DFT results

Compound; Case; Method; Remark; ΔE_vac vs. the unmodified surface (referenced to the potential deep in the slab) [eV]
initially bare Si0.5Ge0.5(100), with buckled dimers (p(2×2)), after adsorbing 0.8 HCl per nm²; simulation cell with a 1.23 nm² cross-section parallel to the surface; HSE06//r2SCAN+rVV10; "one random arrangement of the alloy; r2SCAN+rVV10 missed its lab check on level shifts"; 0.12
initially bare C-type (bixbyite) Y2O3(111) after HF adsorption to a surface coverage of 1.5 per square nanometer; simulation cell with a 1.94 nm² cross-section parallel to the surface; rev-vdW-DF2//r2SCAN+rVV10; -; -0.34
initially bare AlN(10-10), after replacing 2.2 N per nm² by 3 Br each; 0.93 nm² cell; RPBE//r2SCAN+rVV10; -; 1.35
HF-dosed hydroxylated m-HfO2(001), 7.6 bridging OH/nm² before dosing and 1.9 HF/nm² adsorbed; simulation cell with a 1.05 nm² cross-section parallel to the surface; r2SCAN+rVV10; -; -0.20
hydroxylated rutile SnO2(110), with 4.7 terminal OH and 4.7 bridging OH per nm², after adsorbing 1.6 HCl per nm²; simulation cell with a 1.29 nm² cross-section parallel to the surface; RPBE//r2SCAN+rVV10; sensitive to the slab's thickness; 0.13
hydroxylated anatase TiO2(001) with 4.7 singly coordinated OH per nm², after adsorbing 1.6 HCl per nm²; simulation cell with a 1.28 nm² cross-section parallel to the surface; r2SCAN+rVV10; -; -0.15
hydroxylated (0001) surface of α-quartz SiO2, initially with 9.7 geminal silanol groups nm⁻², after adsorbing 0.7 HCl nm⁻²; simulation cell with a 1.44 nm² cross-section parallel to the surface; r2SCAN+rVV10; -; 0.14
initially pristine (10-10) surface of β-Si3N4 in which 3.0 nitrogen atoms per nm² have each been exchanged for 3 Cl; simulation cell with a 1.32 nm² cross-section parallel to the surface; HSE06//r2SCAN+rVV10; "a rebuilt layer, which a real surface needn't reach; this coverage is unstable against its neighbours, or a lower structure was missed"; -0.03
Si(111) terminated with 1 ML H (one per top Si atom) and carrying an extra 3.5 H/nm²; simulation cell with a 1.15 nm² cross-section parallel to the surface; RPBE//r2SCAN+rVV10; "a rebuilt layer, which a real surface needn't reach; r2SCAN+rVV10 missed its lab check on level shifts"; 0.12
surface obtained by adsorbing 6.0 HBr per nm² on bare a-InGaZnO4; simulation cell with a 1.16 nm² cross-section parallel to the surface; HSE06//r2SCAN+rVV10; "a rebuilt layer, which a real surface needn't reach; one patch of a glass that a learned potential made"; 0.71
a rearranged form of hydroxylated hexagonal La2O3(0001), with OH, after replacing 10.0 OH per nm² by F; 1.20 nm² cell; HSE06//r2SCAN+rVV10; a rebuilt layer, which a real surface needn't reach; 1.45
restructured a-Al2O3 with OH groups after adsorption of 0.9 HCl molecules per nm²; simulation cell with a 1.11 nm² cross-section parallel to the surface; RPBE//r2SCAN+rVV10; "a rebuilt layer, which a real surface needn't reach; one patch of a glass that a learned potential made"; 0.92
Cl-doped monolayer MoS2, Cl substituting for S at 2.9 nm⁻²; simulation cell with a 1.40 nm² cross-section parallel to the surface; r2SCAN+rVV10; -; -0.13
initially bare monoclinic ZrO2(-111), after replacing 0.8 O per nm² by S; 1.33 nm² cell; r2SCAN+rVV10; -; 0.27
initially bare C-type (bixbyite) In2O3(111) after HF adsorption to a surface coverage of 3.4 per square nanometer; simulation cell with a 1.78 nm² cross-section parallel to the surface; RPBE//r2SCAN+rVV10; a rebuilt layer, which a real surface needn't reach; 0.04
GaN(10-10) (initially clean) + 2.0 HF(ads) per nm²; simulation cell with a 0.99 nm² cross-section parallel to the surface; RPBE//r2SCAN+rVV10; -; 0.77